Simulation summary

r2SCAN with spin–orbit coupling predicts that electron transport in stannous iodide (space group C2/m, monoclinic) has a largest ratio of power factor to scattering time at 300 K with a thermopower of at least 100 μV/K in magnitude of 4.4 ×10¹⁰ W/(m K² s). HSE06 with spin–orbit coupling gives electron transport in HfSi2O6 (space group C2/c, monoclinic) (remark: The electrons are so heavy that they may hop rather than move in bands, which the calculation assumes) a maximum power factor divided by relaxation time at 300 K of 12 ×10¹⁰ W/(m K² s), a maximum power factor divided by relaxation time at 600 K of 14 ×10¹⁰ W/(m K² s) and a maximum power factor divided by relaxation time at 900 K of 13 ×10¹⁰ W/(m K² s). r2SCAN with spin–orbit coupling gives p-type transport in AgGaTeSe (space group Cc, monoclinic) (remark: The undoped crystal's own electrons and holes change the coefficient by 10 μV/K or more up to 10¹⁸ per cm³ at 900 K, and the second set's often at heavier doping and lower temperature too. Those values hang on the gap, and on giving electrons and holes the same relaxation time. r2SCAN usually makes a gap too narrow. HSE06 gives these bands a gap of 1.20 eV) a largest ratio of power factor to scattering time at 300 K with a thermopower of at least 100 μV/K in magnitude of 4.3 ×10¹⁰ W/(m K² s). r2SCAN with spin–orbit coupling gives holes in CdGaSbSe (space group R3m) (remark: The undoped crystal's own electrons and holes change the coefficient by 10 μV/K or more up to 10¹⁸ per cm³ at 600 K and up to 10¹⁸ at 900 K, and the second set's often at heavier doping and lower temperature too. Those values hang on the gap, and on giving electrons and holes the same relaxation time. r2SCAN usually makes a gap too narrow. HSE06 gives these bands a gap of 0.74 eV) a maximum power factor divided by relaxation time at 300 K of 2.8 ×10¹⁰ W/(m K² s), a maximum power factor divided by relaxation time at 600 K of 9.8 ×10¹⁰ W/(m K² s) and a maximum power factor divided by relaxation time at 900 K of 20 ×10¹⁰ W/(m K² s). HSE06 with spin–orbit coupling gives electrons in Mg4Se3S (space group Pm-3m) a largest ratio of power factor to scattering time at 300 K with a thermopower of at least 100 μV/K in magnitude of 2.4 ×10¹⁰ W/(m K² s) and a largest ratio of power factor to scattering time at 600 K with a thermopower of at least 100 μV/K in magnitude of 16 ×10¹⁰ W/(m K² s). r2SCAN with spin–orbit coupling gives electron transport in BaNiC2 (space group Amm2, orthorhombic) (remark: The undoped crystal's own electrons and holes change the coefficient by 10 μV/K or more up to 10¹⁸ per cm³ at 300 K, up to 10¹⁹ at 600 K and up to 10²⁰ at 900 K, and the second set's often at heavier doping and lower temperature too. Those values hang on the gap, and on giving electrons and holes the same relaxation time. r2SCAN usually makes a gap too narrow. HSE06 gives these bands a gap of 0.77 eV) a maximum power factor divided by relaxation time at 300 K of 22 ×10¹⁰ W/(m K² s), a maximum power factor divided by relaxation time at 600 K of 52 ×10¹⁰ W/(m K² s) and a maximum power factor divided by relaxation time at 900 K of 81 ×10¹⁰ W/(m K² s). HSE06 with spin–orbit coupling predicts that electron transport in YSiTe3 (space group P-31m, trigonal) has a maximum power factor divided by relaxation time at 300 K of 9.5 ×10¹⁰ W/(m K² s), a maximum power factor divided by relaxation time at 600 K of 24 ×10¹⁰ W/(m K² s) and a maximum power factor divided by relaxation time at 900 K of 36 ×10¹⁰ W/(m K² s). HSE06 with spin–orbit coupling predicts that electron transport in YAlTeO6 (space group P-31c, trigonal) has a maximum power factor divided by relaxation time at 300 K of 8.4 ×10¹⁰ W/(m K² s), a maximum power factor divided by relaxation time at 600 K of 19 ×10¹⁰ W/(m K² s) and a maximum power factor divided by relaxation time at 900 K of 28 ×10¹⁰ W/(m K² s). HSE06 with spin–orbit coupling predicts that electrons in Sn6SiO8 (space group P63mc) has a maximum power factor divided by relaxation time at 300 K of 11 ×10¹⁰ W/(m K² s), a maximum power factor divided by relaxation time at 600 K of 28 ×10¹⁰ W/(m K² s) and a maximum power factor divided by relaxation time at 900 K of 39 ×10¹⁰ W/(m K² s). HSE06 with spin–orbit coupling predicts that electron transport in bismuth metaphosphate (space group C2221, orthorhombic) has a maximum power factor divided by relaxation time at 300 K of 11 ×10¹⁰ W/(m K² s), a maximum power factor divided by relaxation time at 600 K of 21 ×10¹⁰ W/(m K² s) and a maximum power factor divided by relaxation time at 900 K of 25 ×10¹⁰ W/(m K² s). r2SCAN with spin–orbit coupling gives electron transport in YAgP2S6 (space group P-31c, trigonal) a maximum power factor divided by relaxation time at 300 K of 19 ×10¹⁰ W/(m K² s), a maximum power factor divided by relaxation time at 600 K of 34 ×10¹⁰ W/(m K² s) and a maximum power factor divided by relaxation time at 900 K of 41 ×10¹⁰ W/(m K² s). r2SCAN with spin–orbit coupling gives holes in Sr5CaAl2O8F2 (space group Fmm2) a maximum power factor divided by relaxation time at 300 K of 17 ×10¹⁰ W/(m K² s), a maximum power factor divided by relaxation time at 600 K of 29 ×10¹⁰ W/(m K² s) and a maximum power factor divided by relaxation time at 900 K of 33 ×10¹⁰ W/(m K² s). r2SCAN with spin–orbit coupling gives p-type transport in Zn3GeF8 (space group Cm, monoclinic) a maximum power factor divided by relaxation time at 300 K of 9.9 ×10¹⁰ W/(m K² s), a maximum power factor divided by relaxation time at 600 K of 15 ×10¹⁰ W/(m K² s) and a maximum power factor divided by relaxation time at 900 K of 18 ×10¹⁰ W/(m K² s). HSE06 with spin–orbit coupling predicts that electron transport in CuIn3P2Te2 (space group P-4m2, tetragonal) has a maximum power factor divided by relaxation time at 300 K of 2.4 ×10¹⁰ W/(m K² s), a maximum power factor divided by relaxation time at 600 K of 9.4 ×10¹⁰ W/(m K² s) and a maximum power factor divided by relaxation time at 900 K of 22 ×10¹⁰ W/(m K² s). r2SCAN with spin–orbit coupling predicts that electron transport in SrBiGaO5 (space group C2/c, monoclinic) has a maximum power factor divided by relaxation time at 300 K of 2.5 ×10¹⁰ W/(m K² s), a maximum power factor divided by relaxation time at 600 K of 6.7 ×10¹⁰ W/(m K² s) and a maximum power factor divided by relaxation time at 900 K of 12 ×10¹⁰ W/(m K² s). r2SCAN with spin–orbit coupling predicts that holes in B6O (space group R-3m) has a maximum power factor divided by relaxation time at 300 K of 13 ×10¹⁰ W/(m K² s), a maximum power factor divided by relaxation time at 600 K of 56 ×10¹⁰ W/(m K² s) and a maximum power factor divided by relaxation time at 900 K of 110 ×10¹⁰ W/(m K² s).